Simulation summary

crystal	symmetry	case	functional	remark	result
interstitially incorporated Mo in amorphous ZrO2	-	in charge state +3, EF = (E_VBM + E_CBM)/2, averaged over the most favourable site per cell	DD-PBE0 on r2SCAN geometries	not checked against measurements; a learned potential made the glass	solution energy (against a free Mo atom) -6.29 eV
cubic Nb (columbium)	No. 229	manganese interstitial	PBEsol on r2SCAN geometries	not checked against measurements	solution energy (against bulk Mn) 2.53 eV